Formula & System & Method & Alloy formation energy referenced to the corresponding WMoS3Te and WMoSe3Te sheets [meV/atom] \\
\hline
WMoSe2STe & 2D slab & MACE-MPA-0 (machine-learned potential) & 10.17 \\